Calculated properties

- dissociative electron ionisation of an isolated MoCl5(NiPr2) molecule into MoCl5⁺, neutral NiPr2 and 2 outgoing electrons: PBE0-D3(BJ)//ωB97X-D3(BJ) (remark: not checked against measurements) thermochemical threshold energy at 0 K 10.26 eV
- gas-phase dissociative ionization e⁻ + Co(EtCp)F → Co(EtCp) + F⁺ + 2 e⁻: ωB97M-V//ωB97X-D3(BJ) (remark: not checked against measurements) thermochemical threshold energy at 0 K 22.84 eV
- the gas-phase dissociative electron attachment e⁻ + SiPhCl3 → SiPhCl2⁻ + Cl: CCSD(T)//ωB97X-D3(BJ) (remark: not checked against measurements) thermochemical threshold energy at 0 K 2.35 eV
- the gas-phase ion-pair formation e⁻ + Mo(CO)5(py) → Mo(CO)5⁻ + pyridine⁺ + e⁻, py: pyridine: r2SCAN-D4//ωB97X-D3(BJ) (remark: not checked against measurements) thermochemical threshold energy at 0 K 8.12 eV